## TlGaSeTe, sheet
PBE+D3(BJ) results
a: 4.063 Å
nearest-neighbor distance averaged over all atoms: 2.656 Å
separation of the outermost nuclei along the surface normal: 5.305 Å

## InTe, 2D sheet
PBE+D3(BJ) results
a: 4.308 Å
nearest-neighbor distance averaged over all atoms: 2.823 Å
separation of the outermost nuclei along the surface normal: 5.609 Å

## C, sheet, two layers, parallel, C over C
r²SCAN+rVV10 results
a: 2.457 Å
nearest-neighbor distance averaged over all atoms: 1.419 Å
separation of the outermost nuclei along the surface normal: 3.597 Å
center-to-center interlayer distance: 3.597 Å

## ordered Cd₀.₅Hg₀.₅S (space group P3m1, no. 156)
GGA-PBEsol results
a: 4.146 Å
c-axis lattice parameter: 6.746 Å
density: 6.235 g/cm3
nearest-neighbor distance averaged over all atoms: 2.530 Å
average bond length from Cd to its 4 closest atoms: 2.525 Å